| Crystal | Space group | Case | Functional | Remark | Substitution energy [eV] |
|---|---|---|---|---|---|
| beta-Ti3Au | Pm-3n | In substituting for Ti, 1 in 24 | HSE | - | 0.7 |
| CaV2O5 | P21/m | Se substituting for O (next to 3 V), 1 in 20 | HSE | - | 4.8 |
| Ti4GaN2 | Cmcm | Cd substituting for Ga, 1 in 6 | r²SCAN | - | 1.8 |
| In2CoZr6 | #189 | point defect Sc_Zr (13-fold site), site fraction 1/18 | GGA-PBEsol | - | -0.1 |
| TaY4N5 | #79 | point defect O_N (6-fold site), site fraction 1/20 | HSE | - | -2.1 |
| monoclinic Nb6C5 | - | vanadium substitutional on Nb (site 1 of 2), site fraction 1/18 | GGA-PBEsol | - | 0.5 |
| Rh6IrSc | #225 | point defect Lu_Sc, site fraction 1/4 | HSE | - | 0.6 |
| InGaSe2 | P-6m2 | Cl substituting for Se (site 2 of 4), 1 in 24 | optB88-vdW | doubtful: it includes the strain energy of another functional's geometry | 0.2 |
| SnHf2Se6 | - | vanadium substitutional on Sn in a sheet, site fraction 1/4 | HSE | - | -1.6 |
| wurtzstannite SnZnCu2S4 | - | point defect Nb_Sn, site fraction 1/4 | r²SCAN+rVV10 | doubtful: it includes the strain energy of another functional's geometry | -0.9 |
| Nb3Te4 | #176 | point defect Cu_Nb, site fraction 1/12 | r²SCAN+D3(BJ) | - | 1.5 |
| Zn3HgSe4 | #156 | point defect Ga_Hg, site fraction 1/4 | MACE-MPA-0 (machine-learned potential) | - | -0.8 |
| B20 NiSi | - | point defect Co_Si, site fraction 1/16 | HSE | doubtful: it includes the strain energy of another functional's geometry | -0.7 |
| LaCoAl | Pbcm | Pd substituting for Co, 1 in 8 | r²SCAN-L | doubtful: it includes the strain energy of another functional's geometry | -1.2 |
| GaMnGe | #129 | point defect Sn_Ge, site fraction 1/8 | BEEF-vdW | doubtful: it includes the strain energy of another functional's geometry | 0.5 |
| Ga3AlP3Sb | Amm2 | Ti substituting for Al, 1 in 4 | r²SCAN | - | 0.8 |